| compound | space group | functional | formation energy from the elements [eV per atom] |
|---|---|---|---|
| Co2AgCu | P4mm | r2SCAN | 0.2 |
| Hf3Zr3PdSb2 | P-62m | r2SCAN | -0.7 |